Simulation summary

Crystal & Space group & System & Theory & Remark & Result \\
\hline
GaLuO$_{3}$ & #185 & n-type carriers & HSE06 + SOC & - & thermoelectric power (TEP) at 300 K with doping of 1e+18 per cubic centimetre -364 μV K⁻¹; thermoelectric power (TEP) at 300 K with doping of 1e+19 per cubic centimetre -175 μV K⁻¹; thermoelectric power (TEP) at 300 K with doping of 1e+20 per cubic centimetre -51 μV K⁻¹ \\
Cu$_{3}$AsS$_{4}$ & #215 & p-type transport & r2SCAN + SOC & The undoped crystal's own electrons and holes change the coefficient by 10 μV/K or more up to 10²¹ per cm³ at 300 K, up to 10²¹ at 600 K and up to 10²¹ at 900 K, and the second set's often at heavier doping and lower temperature too. Those values hang on the overlap, and on giving electrons and holes the same relaxation time. r2SCAN can close a real gap. HSE06 gives these bands no gap & thermoelectric power (TEP) at 300 K with doping of 1e+18 per cubic centimetre 22 μV K⁻¹; thermoelectric power (TEP) at 300 K with doping of 1e+19 per cubic centimetre 22 μV K⁻¹; thermoelectric power (TEP) at 300 K with doping of 1e+20 per cubic centimetre 22 μV K⁻¹; thermoelectric power (TEP) at 300 K with doping of 1e+21 per cubic centimetre 21 μV K⁻¹ \\
ZrCr$_{2}$O$_{8}$ & #164 & p-type transport & r2SCAN + SOC & - & thermoelectric power (TEP) at 300 K with doping of 1e+18 per cubic centimetre 784 μV K⁻¹; thermoelectric power (TEP) at 300 K with doping of 1e+19 per cubic centimetre 586 μV K⁻¹; thermoelectric power (TEP) at 300 K with doping of 1e+20 per cubic centimetre 388 μV K⁻¹; thermoelectric power (TEP) at 300 K with doping of 1e+21 per cubic centimetre 195 μV K⁻¹ \\
palmierite-type Sr$_{3}$P$_{2}$O$_{8}$ & - & n-type carriers & r2SCAN + SOC & - & thermoelectric power (TEP) at 300 K with doping of 1e+18 per cubic centimetre -406 μV K⁻¹; thermoelectric power (TEP) at 300 K with doping of 1e+19 per cubic centimetre -220 μV K⁻¹; thermoelectric power (TEP) at 300 K with doping of 1e+20 per cubic centimetre -120 μV K⁻¹; thermoelectric power (TEP) at 300 K with doping of 1e+21 per cubic centimetre -57 μV K⁻¹ \\
BeAs2 & C2/c & electrons & r2SCAN + SOC & The undoped crystal's own electrons and holes change the coefficient by 10 μV/K or more up to 10¹⁸ per cm³ at 600 K and up to 10¹⁹ at 900 K, and the second set's often at heavier doping and lower temperature too. Those values hang on the gap, and on giving electrons and holes the same relaxation time. r2SCAN usually makes a gap too narrow. HSE06 gives these bands a gap of 0.92 eV & thermoelectric power (TEP) at 300 K with doping of 1e+18 per cubic centimetre -525 μV K⁻¹; thermoelectric power (TEP) at 300 K with doping of 1e+19 per cubic centimetre -328 μV K⁻¹; thermoelectric power (TEP) at 300 K with doping of 1e+20 per cubic centimetre -145 μV K⁻¹; thermoelectric power (TEP) at 300 K with doping of 1e+21 per cubic centimetre -47 μV K⁻¹ \\
columbite TiO$_{2}$ & - & p-type transport & HSE06 + SOC & - & thermoelectric power (TEP) at 300 K with doping of 1e+18 per cubic centimetre 611 μV K⁻¹; thermoelectric power (TEP) at 300 K with doping of 1e+19 per cubic centimetre 414 μV K⁻¹; thermoelectric power (TEP) at 300 K with doping of 1e+20 per cubic centimetre 230 μV K⁻¹; thermoelectric power (TEP) at 300 K with doping of 1e+21 per cubic centimetre 94 μV K⁻¹ \\
SnCu$_{2}$BaS$_{4}$ & #152 & n-type carriers & HSE06 + SOC & - & thermoelectric power (TEP) at 300 K with doping of 1e+18 per cubic centimetre -299 μV K⁻¹; thermoelectric power (TEP) at 300 K with doping of 1e+19 per cubic centimetre -126 μV K⁻¹; thermoelectric power (TEP) at 300 K with doping of 1e+20 per cubic centimetre -34 μV K⁻¹ \\
AlGa$_{2}$AsTe$_{3}$ & #8 & p-type transport & HSE06 + SOC & - & thermoelectric power (TEP) at 300 K with doping of 1e+18 per cubic centimetre 463 μV K⁻¹; thermoelectric power (TEP) at 300 K with doping of 1e+19 per cubic centimetre 274 μV K⁻¹; thermoelectric power (TEP) at 300 K with doping of 1e+20 per cubic centimetre 123 μV K⁻¹; thermoelectric power (TEP) at 300 K with doping of 1e+21 per cubic centimetre 25 μV K⁻¹ \\
RbZn(HSeO3)2Br & P2/c & electrons & HSE06 + SOC & - & thermoelectric power (TEP) at 300 K with doping of 1e+18 per cubic centimetre -509 μV K⁻¹; thermoelectric power (TEP) at 300 K with doping of 1e+19 per cubic centimetre -314 μV K⁻¹; thermoelectric power (TEP) at 300 K with doping of 1e+20 per cubic centimetre -137 μV K⁻¹; thermoelectric power (TEP) at 300 K with doping of 1e+21 per cubic centimetre -52 μV K⁻¹ \\
Hf$_{3}$O$_{3}$N$_{2}$ & #8 & n-type carriers & HSE06 + SOC & - & thermoelectric power (TEP) at 300 K with doping of 1e+18 per cubic centimetre -594 μV K⁻¹; thermoelectric power (TEP) at 300 K with doping of 1e+19 per cubic centimetre -396 μV K⁻¹; thermoelectric power (TEP) at 300 K with doping of 1e+20 per cubic centimetre -200 μV K⁻¹; thermoelectric power (TEP) at 300 K with doping of 1e+21 per cubic centimetre -40 μV K⁻¹ \\
Cd$_{2}$Ba$_{2}$As$_{3}$ & #12 & p-type transport & HSE06 + SOC & - & thermoelectric power (TEP) at 300 K with doping of 1e+18 per cubic centimetre 482 μV K⁻¹; thermoelectric power (TEP) at 300 K with doping of 1e+19 per cubic centimetre 284 μV K⁻¹; thermoelectric power (TEP) at 300 K with doping of 1e+20 per cubic centimetre 96 μV K⁻¹; thermoelectric power (TEP) at 300 K with doping of 1e+21 per cubic centimetre -3 μV K⁻¹ \\
AlBiBa$_{2}$O$_{6}$ & #225 & n-type carriers & r2SCAN + SOC & The undoped crystal's own electrons and holes change the coefficient by 10 μV/K or more up to 10¹⁸ per cm³ at 600 K and up to 10¹⁹ at 900 K, and the second set's often at heavier doping and lower temperature too. Those values hang on the gap, and on giving electrons and holes the same relaxation time. r2SCAN usually makes a gap too narrow. HSE06 gives these bands a gap of 1.24 eV & thermoelectric power (TEP) at 300 K with doping of 1e+18 per cubic centimetre -246 μV K⁻¹; thermoelectric power (TEP) at 300 K with doping of 1e+19 per cubic centimetre -92 μV K⁻¹; thermoelectric power (TEP) at 300 K with doping of 1e+20 per cubic centimetre -28 μV K⁻¹ \\
CdS & #160 & n-type carriers & r2SCAN + SOC & - & thermoelectric power (TEP) at 300 K with doping of 1e+18 per cubic centimetre -262 μV K⁻¹; thermoelectric power (TEP) at 300 K with doping of 1e+19 per cubic centimetre -100 μV K⁻¹; thermoelectric power (TEP) at 300 K with doping of 1e+20 per cubic centimetre -27 μV K⁻¹ \\
BaAl2Te4 & P4/nbm & holes & r2SCAN + SOC & - & thermoelectric power (TEP) at 300 K with doping of 1e+18 per cubic centimetre 525 μV K⁻¹; thermoelectric power (TEP) at 300 K with doping of 1e+19 per cubic centimetre 332 μV K⁻¹; thermoelectric power (TEP) at 300 K with doping of 1e+20 per cubic centimetre 164 μV K⁻¹; thermoelectric power (TEP) at 300 K with doping of 1e+21 per cubic centimetre 44 μV K⁻¹ \\
pyrochlore Ti$_{2}$Tb$_{2}$O$_{7}$ & - & p-type transport & r2SCAN + SOC & - & thermoelectric power (TEP) at 300 K with doping of 1e+18 per cubic centimetre 707 μV K⁻¹; thermoelectric power (TEP) at 300 K with doping of 1e+19 per cubic centimetre 508 μV K⁻¹; thermoelectric power (TEP) at 300 K with doping of 1e+20 per cubic centimetre 313 μV K⁻¹; thermoelectric power (TEP) at 300 K with doping of 1e+21 per cubic centimetre 135 μV K⁻¹ \\
GeSb$_{2}$Te$_{4}$ & #55 & n-type carriers & r2SCAN + SOC & The undoped crystal's own electrons and holes change the coefficient by 10 μV/K or more up to 10¹⁸ per cm³ at 300 K, up to 10¹⁹ at 600 K and up to 10²⁰ at 900 K, and the second set's often at heavier doping and lower temperature too. Those values hang on the gap, and on giving electrons and holes the same relaxation time. r2SCAN usually makes a gap too narrow. HSE06 gives these bands a gap of 0.38 eV & thermoelectric power (TEP) at 300 K with doping of 1e+18 per cubic centimetre -237 μV K⁻¹; thermoelectric power (TEP) at 300 K with doping of 1e+19 per cubic centimetre -233 μV K⁻¹; thermoelectric power (TEP) at 300 K with doping of 1e+20 per cubic centimetre -94 μV K⁻¹; thermoelectric power (TEP) at 300 K with doping of 1e+21 per cubic centimetre -41 μV K⁻¹ \\
SrN$_{2}$O$_{6}$ & #205 & n-type carriers & HSE06 + SOC & The electrons are so heavy that they may hop rather than move in bands, which the calculation assumes & thermoelectric power (TEP) at 300 K with doping of 1e+18 per cubic centimetre -820 μV K⁻¹; thermoelectric power (TEP) at 300 K with doping of 1e+19 per cubic centimetre -621 μV K⁻¹; thermoelectric power (TEP) at 300 K with doping of 1e+20 per cubic centimetre -422 μV K⁻¹; thermoelectric power (TEP) at 300 K with doping of 1e+21 per cubic centimetre -221 μV K⁻¹ \\
Ca3Si3O8(OH)2 & P-1 & electrons & r2SCAN + SOC & - & thermoelectric power (TEP) at 300 K with doping of 1e+18 per cubic centimetre -401 μV K⁻¹; thermoelectric power (TEP) at 300 K with doping of 1e+19 per cubic centimetre -210 μV K⁻¹; thermoelectric power (TEP) at 300 K with doping of 1e+20 per cubic centimetre -67 μV K⁻¹ \\
NaClO$_{4}$·2H$_{2}$O & #2 & p-type transport & HSE06 + SOC & The holes are so heavy that they may hop rather than move in bands, which the calculation assumes & thermoelectric power (TEP) at 300 K with doping of 1e+18 per cubic centimetre 782 μV K⁻¹; thermoelectric power (TEP) at 300 K with doping of 1e+19 per cubic centimetre 584 μV K⁻¹; thermoelectric power (TEP) at 300 K with doping of 1e+20 per cubic centimetre 386 μV K⁻¹; thermoelectric power (TEP) at 300 K with doping of 1e+21 per cubic centimetre 191 μV K⁻¹ \\
Cd$_{2}$SrAs$_{2}$ & #164 & n-type carriers & r2SCAN + SOC & The undoped crystal's own electrons and holes change the coefficient by 10 μV/K or more up to 10¹⁸ per cm³ at 900 K, and the second set's often at heavier doping and lower temperature too. Those values hang on the gap, and on giving electrons and holes the same relaxation time. r2SCAN usually makes a gap too narrow. HSE06 gives these bands a gap of 0.84 eV & thermoelectric power (TEP) at 300 K with doping of 1e+18 per cubic centimetre -216 μV K⁻¹; thermoelectric power (TEP) at 300 K with doping of 1e+19 per cubic centimetre -118 μV K⁻¹; thermoelectric power (TEP) at 300 K with doping of 1e+20 per cubic centimetre -47 μV K⁻¹ \\
TeS & #1 & n-type carriers & r2SCAN + SOC & The undoped crystal's own electrons and holes change the coefficient by 10 μV/K or more up to 10¹⁸ per cm³ at 900 K, and the second set's often at heavier doping and lower temperature too. Those values hang on the gap, and on giving electrons and holes the same relaxation time. r2SCAN usually makes a gap too narrow. HSE06 gives these bands a gap of 1.33 eV & thermoelectric power (TEP) at 300 K with doping of 1e+18 per cubic centimetre -445 μV K⁻¹; thermoelectric power (TEP) at 300 K with doping of 1e+19 per cubic centimetre -251 μV K⁻¹; thermoelectric power (TEP) at 300 K with doping of 1e+20 per cubic centimetre -93 μV K⁻¹; thermoelectric power (TEP) at 300 K with doping of 1e+21 per cubic centimetre -49 μV K⁻¹ \\
Pt$_{2}$AgS$_{4}$ & #10 & n-type carriers & r2SCAN + SOC & The undoped crystal's own electrons and holes change the coefficient by 10 μV/K or more up to 10¹⁸ per cm³ at 600 K and up to 10¹⁹ at 900 K, and the second set's often at heavier doping and lower temperature too. Those values hang on the gap, and on giving electrons and holes the same relaxation time. r2SCAN usually makes a gap too narrow. HSE06 gives these bands a gap of 1.12 eV & thermoelectric power (TEP) at 300 K with doping of 1e+18 per cubic centimetre -433 μV K⁻¹; thermoelectric power (TEP) at 300 K with doping of 1e+19 per cubic centimetre -244 μV K⁻¹; thermoelectric power (TEP) at 300 K with doping of 1e+20 per cubic centimetre -103 μV K⁻¹; thermoelectric power (TEP) at 300 K with doping of 1e+21 per cubic centimetre -39 μV K⁻¹ \\
MgCaSrBaSi$_{2}$O$_{8}$ & #156 & n-type carriers & r2SCAN + SOC & - & thermoelectric power (TEP) at 300 K with doping of 1e+18 per cubic centimetre -389 μV K⁻¹; thermoelectric power (TEP) at 300 K with doping of 1e+19 per cubic centimetre -200 μV K⁻¹; thermoelectric power (TEP) at 300 K with doping of 1e+20 per cubic centimetre -63 μV K⁻¹ \\
AlGa$_{3}$N$_{4}$ & #215 & n-type carriers & HSE06 + SOC & - & thermoelectric power (TEP) at 300 K with doping of 1e+18 per cubic centimetre -309 μV K⁻¹; thermoelectric power (TEP) at 300 K with doping of 1e+19 per cubic centimetre -132 μV K⁻¹; thermoelectric power (TEP) at 300 K with doping of 1e+20 per cubic centimetre -35 μV K⁻¹ \\
Ir$_{2}$Se$_{3}$ & #167 & p-type transport & HSE06 + SOC & - & thermoelectric power (TEP) at 300 K with doping of 1e+18 per cubic centimetre 365 μV K⁻¹; thermoelectric power (TEP) at 300 K with doping of 1e+19 per cubic centimetre 185 μV K⁻¹; thermoelectric power (TEP) at 300 K with doping of 1e+20 per cubic centimetre 99 μV K⁻¹; thermoelectric power (TEP) at 300 K with doping of 1e+21 per cubic centimetre 62 μV K⁻¹ \\
cubic In$_{2}$Ge$_{2}$O$_{7}$ & - & n-type carriers & r2SCAN + SOC & - & thermoelectric power (TEP) at 300 K with doping of 1e+18 per cubic centimetre -303 μV K⁻¹; thermoelectric power (TEP) at 300 K with doping of 1e+19 per cubic centimetre -128 μV K⁻¹; thermoelectric power (TEP) at 300 K with doping of 1e+20 per cubic centimetre -34 μV K⁻¹ \\
cubic Sn$_{2}$Bi$_{2}$O$_{7}$ & - & p-type transport & r2SCAN + SOC & The holes are so heavy that they may hop rather than move in bands, which the calculation assumes & thermoelectric power (TEP) at 300 K with doping of 1e+18 per cubic centimetre 811 μV K⁻¹; thermoelectric power (TEP) at 300 K with doping of 1e+19 per cubic centimetre 613 μV K⁻¹; thermoelectric power (TEP) at 300 K with doping of 1e+20 per cubic centimetre 414 μV K⁻¹; thermoelectric power (TEP) at 300 K with doping of 1e+21 per cubic centimetre 214 μV K⁻¹ \\
Li2NiO2 & Immm & electrons & r2SCAN+U + SOC & - & thermoelectric power (TEP) at 300 K with doping of 1e+18 per cubic centimetre -643 μV K⁻¹; thermoelectric power (TEP) at 300 K with doping of 1e+19 per cubic centimetre -445 μV K⁻¹; thermoelectric power (TEP) at 300 K with doping of 1e+20 per cubic centimetre -252 μV K⁻¹; thermoelectric power (TEP) at 300 K with doping of 1e+21 per cubic centimetre -94 μV K⁻¹ \\
ScAuBaSe$_{3}$ & #11 & p-type transport & HSE06 + SOC & - & thermoelectric power (TEP) at 300 K with doping of 1e+18 per cubic centimetre 440 μV K⁻¹; thermoelectric power (TEP) at 300 K with doping of 1e+19 per cubic centimetre 248 μV K⁻¹; thermoelectric power (TEP) at 300 K with doping of 1e+20 per cubic centimetre 95 μV K⁻¹; thermoelectric power (TEP) at 300 K with doping of 1e+21 per cubic centimetre 13 μV K⁻¹ \\
NaSrAs & P-62m & holes & HSE06 + SOC & - & thermoelectric power (TEP) at 300 K with doping of 1e+18 per cubic centimetre 427 μV K⁻¹; thermoelectric power (TEP) at 300 K with doping of 1e+19 per cubic centimetre 237 μV K⁻¹; thermoelectric power (TEP) at 300 K with doping of 1e+20 per cubic centimetre 92 μV K⁻¹; thermoelectric power (TEP) at 300 K with doping of 1e+21 per cubic centimetre 55 μV K⁻¹ \\
Ruddlesden–Popper TiPrNaO$_{4}$ & - & p-type transport & r2SCAN + SOC & - & thermoelectric power (TEP) at 300 K with doping of 1e+18 per cubic centimetre 764 μV K⁻¹; thermoelectric power (TEP) at 300 K with doping of 1e+19 per cubic centimetre 566 μV K⁻¹; thermoelectric power (TEP) at 300 K with doping of 1e+20 per cubic centimetre 369 μV K⁻¹; thermoelectric power (TEP) at 300 K with doping of 1e+21 per cubic centimetre 178 μV K⁻¹ \\
AgLaO$_{2}$ & #166 & n-type carriers & r2SCAN + SOC & - & thermoelectric power (TEP) at 300 K with doping of 1e+18 per cubic centimetre -475 μV K⁻¹; thermoelectric power (TEP) at 300 K with doping of 1e+19 per cubic centimetre -282 μV K⁻¹; thermoelectric power (TEP) at 300 K with doping of 1e+20 per cubic centimetre -132 μV K⁻¹; thermoelectric power (TEP) at 300 K with doping of 1e+21 per cubic centimetre -64 μV K⁻¹ \\